orthorhombic AlV in Cmmm, non-spin-polarized by DFT (r2SCAN) => crystal density 4.61 g/cm^3, atomization energy per atom 4.41 eV atom⁻¹, DOS at E_F 0.534 per eV per atom
cubic SrBa3O4 in Pm-3m by DFT (r2SCAN) => crystal density 5.74 g/cm^3, formation energy ΔE_cp relative to the most competing phases 36 meV/atom, atomization energy per atom 5.19 eV atom⁻¹
Y27BeB53 in P-6m2, no spin by DFT (r2SCAN) => crystal density 5.00 g/cm^3, atomization energy per atom 6.08 eV atom⁻¹, DOS at E_F 0.294 per eV per atom
orthorhombic NiHfSi in Pnma by DFT (r2SCAN) => crystal density 10.20 g/cm^3, formation energy ΔE_cp relative to the most competing phases -45 meV/atom, atomization energy per atom 6.16 eV atom⁻¹, DOS at E_F 0.12 per eV per atom
orthorhombic Sn15CuPt16Mg32 in Fmm2 by DFT (r2SCAN) => crystal density 7.69 g/cm^3, formation energy ΔE_cp relative to the most competing phases 16 meV/atom, atomization energy per atom 3.70 eV atom⁻¹, DOS at E_F 0.16 per eV per atom
orthorhombic W7RuS16 in Amm2 by rev-vdW-DF2 => crystal density 7.28 g/cm^3, formation energy ΔE_cp relative to the most competing phases 82 meV/atom
AuCu3-type Tl3Y by DFT (r2SCAN) => crystal density 11.01 g/cm^3, formation energy ΔE_cp relative to the most competing phases -22 meV/atom, atomization energy per atom 2.89 eV atom⁻¹, DOS at E_F 0.49 per eV per atom
orthorhombic Sn8CrGe7F48 in Fmmm by r2SCAN0 => crystal density 3.53 g/cm^3, formation energy ΔE_cp relative to the most competing phases 85 meV/atom